PBEsol run on Na₂CsSbSe₃S (Cm, No. 8) finished: electron band mass = 0.78 mₑ
HISS+SOC run on WCo₂Si₃ (P4̄m2, No. 115) finished: electron band mass = 0.58 mₑ
r2SCAN run on Li₂CsKS₂ (P4mm, No. 99) finished: electron band mass = 0.40 mₑ
PBEsol run on YLiSSe (R3m, No. 160) finished: electron band mass = 0.42 mₑ
PBEsol run on ZnLiRbO₂ (P3m1, No. 156) finished: electron band mass = 0.28 mₑ
HSE06 run on Al₂In₃NP₄ (R3m, No. 160) finished: electron band mass = 0.11 mₑ
LDA run on SnCa₆O₈ (Fm3̄m, No. 225) finished: electron band mass = 0.43 mₑ
BLYP run on AlGaB₂N₄ (R3m, No. 160) finished: electron band mass = 0.45 mₑ
MS-B86bl run on ZnCd₂BeTe₄ (I4̄, No. 82) finished: electron band mass = 0.11 mₑ
GAM run on KCsSb₂SSe₃ (P1, No. 1) (remark: doubtful) finished: electron band mass = 0.61 mₑ
r2SCAN run on NbZr₂LuO₈ (I4̄, No. 82) finished: electron band mass = 1.98 mₑ
r2SCAN run on NaK₃Te₄O₁₀ (Pm, No. 6) finished: electron band mass = 1.17 mₑ
PBEsol+D3(BJ) run on CsKAuP (P21/m) (remark: doubtful) finished: electron band mass = 0.24 mₑ
LAK run on Na3VO4 (P-43m) (remark: doubtful) finished: electron band mass = 3.00 mₑ
AM05 run on PbZn3Se2Te2 (Pm) finished: electron band mass = 0.18 mₑ
PBEsol run on Al₂AgCuO₄ (P6̄m2, No. 187), SL with (m, n) = (1, 1) finished: electron band mass = 0.70 mₑ